| formula | functional | remark | result |
|---|---|---|---|
| gas-phase ligand exchange Al(CH3CH(CH3)O)(CH3)2 + Zn(C2H5)2 → Al(CH3CH(CH3)O)(C2H5)(CH3) + Zn(C2H5)(CH3) | ωB97M-V//ωB97X-D3(BJ) | not checked against measurements | heat of reaction ΔH at 298 K -2.5 kJ mol⁻¹; Gibbs free energy of the products relative to the reactants at 100 °C and 1 bar -1.9 kJ mol⁻¹; Gibbs free energy of the products relative to the reactants at 200 °C and 1 bar -1.7 kJ mol⁻¹; Gibbs free energy of the products relative to the reactants at 300 °C and 1 bar -1.5 kJ mol⁻¹; Gibbs free energy of the products relative to the reactants at 400 °C and 1 bar -1.3 kJ mol⁻¹ |
| gas-phase reaction CH3C(CH2)NCH2 → CH3CCH2 + CH2N | rev-vdW-DF2//PBE0-D3(BJ) | not checked against measurements | ΔH_rxn at 298 K 351.2 kJ mol⁻¹ |
| addition channel of the gas-phase RuOF4 + CH3OH reaction leading to Ru(CH3O)(OH)F4 | r2SCAN-D4//ωB97X-D3(BJ) | not checked against measurements; spin-contaminated | heat of reaction ΔH at 298 K -53.0 kJ mol⁻¹ |
| gas-phase reaction MoCp2Cl2 → MoCpCl2 + Cp | r2SCAN+rVV10//PBE0-D3(BJ) | not checked against measurements | ΔH_rxn at 298 K 243.6 kJ mol⁻¹ |